When pyrochlore Tc₂Bi₂O₇ is calculated with HSE06, the theoretical lowest direct bandgap is 2.27 eV.